NiCr3S6 (space group R-3), at 600 K | r2SCAN | median free path (heat carriers): 15 nm | median speed (heat carriers): 3.1 km/s | median lifetime (heat carriers): 4.5 ps
DySCl (space group No. 14), T/K = 300 | r2SCAN | median free path (heat carriers): 17 nm | median speed (heat carriers): 2.1 km/s | median lifetime (heat carriers): 8.1 ps
BaSb (space group No. 187), T/K = 300 | r2SCAN+rVV10 | median free path (heat carriers): 21 nm | median speed (heat carriers): 1.6 km/s | median lifetime (heat carriers): 12 ps
VOCl (space group No. 59), T/K = 300 | r2SCAN+U+rVV10 | median free path (heat carriers): 34 nm | median speed (heat carriers): 3.3 km/s | median lifetime (heat carriers): 11 ps